[GGA-PBEsol] RhIrAl2 (P4/mmm), in the RhNiAl2 lattice: density of states within about 0.2 eV of the Fermi level = 0.259 states/eV per atom, mean Fermi velocity = 4.659 10⁵ m/s
[DFT-LDA] AlB2-type scandium diboride: density of states within about 0.2 eV of the Fermi level = 0.305 states/eV per atom, mean Fermi velocity = 6.046 10⁵ m/s
[r²SCAN] iridium (Ir): density of states within about 0.2 eV of the Fermi level = 0.880 states/eV per atom, mean Fermi velocity = 8.147 10⁵ m/s
[SCAN] delta-TiH2 (Fm-3m), at 6 GPa: density of states within about 0.2 eV of the Fermi level = 0.523 states/eV per atom, mean Fermi velocity = 2.043 10⁵ m/s
[r²SCAN] B2 YZn: density of states within about 0.2 eV of the Fermi level = 0.903 states/eV per atom, mean Fermi velocity = 3.871 10⁵ m/s, Drude plasma energy (mean over directions) = 4.541 eV, resistivity times mean free path, ρλ (mean over directions) = 11.11 10⁻¹⁶ Ω m²
[r²SCAN] TaRu2Al (P4/mmm): density of states within about 0.2 eV of the Fermi level = 0.090 states/eV per atom, shear modulus (Hill average) = 143.5 GPa, Young's modulus (Hill average) = 362.4 GPa, elastic constant C11 = 423.8 GPa, elastic constant C12 = 174.9 GPa, elastic constant C13 = 159.6 GPa
[GGA-PBE] B1 scandium monoselenide: density of states within about 0.2 eV of the Fermi level = 0.640 states/eV per atom, mean Fermi velocity = 6.271 10⁵ m/s, Drude plasma energy (mean over directions) = 5.839 eV, resistivity times mean free path, ρλ (mean over directions) = 9.554 10⁻¹⁶ Ω m²
[DFT-LDA] SrCu2Si2 (I4/mmm): density of states within about 0.2 eV of the Fermi level = 0.315 states/eV per atom
[GGA-PBE] Hf2CuAl (P4/mmm), in the Ti2CuAl lattice: density of states within about 0.2 eV of the Fermi level = 0.459 states/eV per atom, mean Fermi velocity = 4.683 10⁵ m/s
[r²SCAN] A15 V3Sb (Pm-3n) (remark: doubtful): density of states within about 0.2 eV of the Fermi level = 0.468 states/eV per atom
[vdW-DF-C09] LaAuSn (P63mc), on the lattice of LaAuGe (remark: doubtful): density of states within about 0.2 eV of the Fermi level = 0.149 states/eV per atom
[r²SCAN] AlNbC2 (R-3m): density of states within about 0.2 eV of the Fermi level = 0.152 states/eV per atom, mean Fermi velocity = 7.268 10⁵ m/s, Drude plasma energy (mean over directions) = 4.616 eV, Drude plasma energy (in the basal plane) = 4.736 eV, Drude plasma energy (along c) = 4.365 eV, resistivity times mean free path, ρλ (mean over directions) = 17.80 10⁻¹⁶ Ω m²
[GGA-PBEsol] WVN (R3m): density of states within about 0.2 eV of the Fermi level = 0.615 states/eV per atom, mean Fermi velocity = 3.469 10⁵ m/s, shear modulus (Hill average) = 99.80 GPa, Young's modulus (Hill average) = 270.9 GPa, elastic constant C11 = 459.3 GPa, elastic constant C12 = 239.4 GPa
[r²SCAN] antiperovskite Ca3SnN: density of states within about 0.2 eV of the Fermi level = 0.694 states/eV per atom
[r²SCAN] TiRhCoAl (P4mm): density of states within about 0.2 eV of the Fermi level = 0.584 states/eV per atom, mean Fermi velocity = 2.890 10⁵ m/s, Drude plasma energy (mean over directions) = 3.389 eV, Drude plasma energy (in the basal plane) = 3.878 eV, Drude plasma energy (along c) = 2.092 eV, resistivity times mean free path, ρλ (mean over directions) = 14.42 10⁻¹⁶ Ω m²
[GGA-PBE] NiAg2Al (F-43m), in the NiCu2Al lattice: density of states within about 0.2 eV of the Fermi level = 0.324 states/eV per atom, mean Fermi velocity = 10.13 10⁵ m/s, largest spin moment on one atom = 0.000 μB